When the (110) surface of CuCrZrS4 (Imma) (ending in half a plane of Cu over S, from the bulk band edges) is calculated with HSE06, the IP is 5.85 eV.
We ran HSE06 on the (001) facet of Ga1 S3 Sb1 (Pnma, no. 62) (top layer S, then Sb, from the bulk band edges) and found that its IP is 6.09 eV.
We ran HSE06 on the (010) facet of As4 Sr3 (Fdd2, no. 43) (top layer SrAs, then SrAs<sub>2</sub>, from the bulk band edges) and found that its IP is 3.74 eV.
We ran r2SCAN on the (110) facet of Ag1 Mn1 S4 Sn1 (Imma, no. 74) (top layer a half-occupied layer of Ag, then S, from the bulk band edges) and found that its IP is 5.77 eV.
We ran r2SCAN on the (101) facet of O5 Ta1 V1 (Pnma, no. 62) (top layer O, then 2 O and V, from the bulk band edges) and found that its IP is 9.53 eV.
When the (010) facet of Ba8 In8 O19 (Cm, no. 8) (top layer 3 Ba, then 4 O, from the bulk band edges) is calculated with HSE06, the IP is 2.93 eV.
When the (201) surface of Tl2CO3 (C2/m) (ending in Tl over O, from the bulk band edges) is calculated with r2SCAN+rVV10, the IP is 5.59 eV.
We ran HSE06 on the (100) facet of spinel FeRh<sub>2</sub>S<sub>4</sub> (top layer Fe, then 2 S, from the bulk band edges) and found that its IP is 6.38 eV.
We ran r2SCAN on the (010) facet of sanmartinite (ZnWO<sub>4</sub>) (top layer 2 O, then Zn, from the bulk band edges) and found that its IP is 7.37 eV.
We ran HSE06 on the (10-1) facet of Cs1 La1 O8 S2 (P2<sub>1</sub>/c, no. 14) (top layer a half-occupied layer of O, then a half-occupied layer of O, a half-occupied layer of O, S, a half-occupied layer of O, CsLaO, S, O, O, O, O, O, O, S, CsLaO and 2 O, from the bulk band edges) and found that its IP is 8.57 eV.
We ran r2SCAN+rVV10 on the (010) surface of Ga2AlAsSe3 (Cm) (ending in Ga2AlAsSe3 over Ga2AlAsSe3, from the bulk band edges) and found that its IP is 5.32 eV.
When the (10-1) facet of tokyoite (Ba<sub>2</sub>MnV<sub>2</sub>O<sub>8</sub>(OH)) (top layer 2 O (out of BaO<sub>2</sub>), then Ba (out of BaO<sub>2</sub>) and 2 V, from the bulk band edges) is calculated with r2SCAN+U, the IP is 5.22 eV.
We ran HSE06 on the (100) facet of Sr-åkermanite (Sr<sub>2</sub>MgSi<sub>2</sub>O<sub>7</sub>) (P-42<sub>1</sub>m, no. 113) (top layer O, then Sr, from the bulk band edges) and found that its IP is 8.16 eV.
We ran r2SCAN+rVV10 on the (010) facet of Mg3 Se1 Te2 (Cc, no. 9) (top layer Mg, then Te, from the bulk band edges) and found that its IP is 6.20 eV.
When the (111) facet of Cr1 P1 S1 Se3 (C2/m, no. 12) (top layer Se, then CrS, from the bulk band edges) is calculated with r2SCAN+rVV10, the IP is 5.54 eV.
We ran r2SCAN on the (11-20) facet of Na1 S7 Si1 Y3 (P6<sub>3</sub>, no. 173) (top layer a half-occupied layer of Na<sub>2</sub>Si<sub>2</sub>S<sub>2</sub>, then 2 S, from the bulk band edges) and found that its IP is 5.92 eV.
We ran r2SCAN+U on the (0001) surface of NiPtF6 (R-3) (ending in half a plane of Ni over 3 F, from the bulk band edges) and found that its IP is 10.02 eV.
We ran HSE06 on the (101) surface of ZnSnAsP (I212121) (ending in half a plane of P over Zn, from the bulk band edges) and found that its IP is 5.09 eV.
We ran HSE06 on the (331) surface of antifluorite K2PtCl6 (Fm-3m) (ending in 2 Cl (out of KCl3) over KCl (out of KCl3) and Pt, from the bulk band edges) and found that its IP is 8.11 eV.
We ran HSE06 on the (21-34) facet of Gd3 O6 Y1 (R-3, no. 148) (top layer GdO<sub>2</sub>, then Gd, from the bulk band edges) and found that its IP is 5.83 eV.
We ran HSE06 on the (001) surface of Ba3Ge2B6O16 (P-1) (ending in O over Ge, O, O and O, from the bulk band edges) and found that its IP is 11.05 eV.
When the (10-11) facet of Ho1 Na1 Se2 (R-3m, no. 166) (top layer a half-occupied layer of Na, then Se, from the bulk band edges) is calculated with HSE06 (remark: 4f levels left out), the IP is 5.44 eV.
When the (10-17) facet of Ag1 La1 S1 Te1 (R-3m, no. 166) (top layer S, then Te, from the bulk band edges) is calculated with r2SCAN+rVV10, the IP is 5.41 eV.
We ran HSE06 on the (001) facet of Ba2 Co4 La2 O11 (Pmmm, no. 47) (top layer 2 O, then Ba, from the bulk band edges) and found that its IP is 3.87 eV.
When the (001) facet of Cs2 Ge1 Se4 (C2/m, no. 12) (top layer Se, then Cs, from the bulk band edges) is calculated with r2SCAN+rVV10, the IP is 4.67 eV.
When the (010) surface of BiS2 (C2/m) (ending in BiS2 over BiS2, from the bulk band edges) is calculated with r2SCAN+rVV10, the IP is 5.35 eV.
When the (100) surface of Mg6Bi2PN (Fm-3m) (ending in half a plane of Bi over Mg, from the bulk band edges) is calculated with r2SCAN, the IP is 4.35 eV.
When the (100) facet of Lu1 O4 Y1 (Cm, no. 8) (top layer O, then O and Y, from the bulk band edges) is calculated with HSE06, the IP is 6.96 eV.
We ran r2SCAN on the (001) facet of Ag1 Cu1 Hg1 S4 Si1 (I-4, no. 82) (top layer Cu (out of AgCu), then 2 S, from the bulk band edges) and found that its IP is 5.19 eV.
We ran HSE06 on the (001) facet of Ca1 O3 Ti1 (Cmcm, no. 63) (top layer O, then Ti<sub>2</sub>O<sub>2</sub>, from the bulk band edges) and found that its IP is 7.26 eV.
When the (010) facet of Ag2 O4 Se1 (Fddd, no. 70) (top layer 2 O, then Ag, from the bulk band edges) is calculated with r2SCAN, the IP is 6.56 eV.
When the (10-14) surface of Li16Ta2ON8 (R-3) (ending in Li2N over Li, from the bulk band edges) is calculated with r2SCAN, the IP is 4.03 eV.